In3GaS4 (space group Cmcm); DFT (r2SCAN); CBM effective mass 0.44 m0
CdHgZn3S5 (space group Imm2); DFT-PBEsol; CBM effective mass 0.12 m0
Ba2AuP (space group R3m); TASK; CBM effective mass 0.55 m0
Cd$_3$BeTe$_3$S (space group Cm, no. 8); DFT-PBEsol; CBM effective mass 0.11 m0